DFT results

crystal  symmetry  system  functional  result
Sr₂CuIn₃  Cm, no. 8  -  r²SCAN, from the Fermi surface  average plasma frequency ωp 3.42 eV
HgCd₂Se₂S  Cmc2₁, no. 36  (100)-oriented surface  r²SCAN+rVV10  surface energy 0.38 J/m²
Sc₃TiO₆  R3̄, no. 148  -  DFT-r2SCAN  enthalpy of formation -3.66 eV per atom
Na6Ag7  R-3m  -  r²SCAN+rVV10  mean atomic volume 21.5 Å3/atom